Computed values

- Rh [Fm-3m], cleavage through a sheet of Mo on Rh sites in the (111) plane, 4.0 Mo per nm² or 1 per 4 primitive cells of the plane, neutral cell, cut between atomic planes 2.19 Å apart: RPBE on rescaled r²SCAN geometries (remark: the same calculation in r2SCAN missed its lab check; may be of another magnetic state) change in the relaxed work of separation per Mo atom (its segregation energy from the crystal to the new surface, negative if it embrittles) 0.48 eV, relative change in the relaxed work of separation (from the pure crystal's) 8.2 %